HSE06+D3(BJ) gives In3Ga3SSe5 in Cm (+1.5% biaxial strain in the (001) plane, other dimensions held) a calculated minimum vertical band gap of 1.431 eV, an E(ε) − E(0) of 2.681 meV atom⁻¹ and a mean in-plane stress (negative in compression) of 1.068 GPa.